crystal	space group	system	method	remark	result
orthorhombic BrN3Pb	Pnma	C atom occupying a N lattice site (site 3 of 3), 1 out of 24	DFT-PBEsol	-	computed maximum bandgap in the neighbourhood of the Fermi energy 2.046 eV; computed electronic gap between occupied and empty levels 0.000 eV
CuInTe2	I-42d	Mo substituting for Cu, 1 in 8	PBEsol+DMFT	-	largest screened d-shell local moment in the paramagnetic phase 0.943 Bohr magnetons; maximum short-time (τ = 0) d-shell moment 1.901 Bohr magnetons
trigonal CrI3 (chromium triiodide)	P-31m	neutral I vacancy defect, 24-atom host supercell, Cr-rich regime	r²SCAN+rVV10	-	formation enthalpy 0.86 eV
orthorhombic FrRbSb3	Fmmm	Sn atom occupying a Sb lattice site (site 1 of 2), 1 out of 18	DFT-r2SCAN	doubtful	unit-cell edge length b 11.13 Å
tetragonal B2Ir5Sc2V	P4/mbm	-	DFT-PBEsol	-	DOS near EF (about ±0.4 eV) 0.546 states/eV per atom; spin polarization near the Fermi level 21.11 %; largest local magnetic moment (spin contribution) 0.551 Bohr magnetons
trigonal AlPd3Sc2	P-3m1	neutral Pd vacancy defect (next to 1 Al, 6 Pd and 7 Sc), 48-atom supercell, elemental reference states	DFT-HSE06	doubtful: it includes the strain energy of another functional's geometry	formation enthalpy 2.25 eV
tetragonal MoRu3Si2	P4/mmm	-	DFT-r2SCAN	-	formation energy from the elements -0.48 eV per atom
L12 Ni3Pt	Pm-3m	-	PBEsol+DMFT	-	largest screened d-shell local moment in the paramagnetic phase 0.326 Bohr magnetons; maximum short-time (τ = 0) d-shell moment 1.056 Bohr magnetons
U2SbN2	I4/mmm	-	rVV10	-	computed band gap 0.00 eV
Al9Ni4Pt2	R3	-	DFT-r2SCAN	-	DOS near EF (about ±0.4 eV) 0.235 states/eV per atom; Al3Ni2–Al3Pt2 mixing energy (P-3m1 endmembers as reference) 14.29 meV/atom
La2Y4Sn3O2	I4/mmm	(101) surface, 13.7 Å film	MS1	-	DOS near EF (about ±0.2 eV) 0.604 states/eV per atom
(11-20) rhombohedral InSSbSn surface	R3m	t_film = 4.8 Å	DFT-r2SCAN	-	electron affinity 3.85 eV
triclinic BiInSb2Te6	P1	neutral Te vacancy defect (site 3 of 6), periodic cell with 30 atoms	r²SCAN+D3(BJ)	-	mean outward relaxation of the nearest neighbours around the defect -0.216 Å; max. displacement of host atoms 0.346 Å
α-sodium monouranate	-	N atom occupying an O lattice site (5-fold site), x_N = 3.12%	DFT-r2SCAN	-	total magnetic moment per cell 1.001 Bohr magnetons; largest local magnetic moment (spin contribution) 0.429 Bohr magnetons
(0 1 0) monoclinic Mg6S5Se surface	C2/m	t_film = 5.5 Å	DFT (LDA)	-	valence band maximum below the vacuum level 4.86 eV
monoclinic C8NbTa7	P2/m	neutral Ta vacancy defect (site 3 of 5), 32-atom supercell, elemental reference states	DFT-HSE06	doubtful: it includes the strain energy of another functional's geometry	formation enthalpy 4.81 eV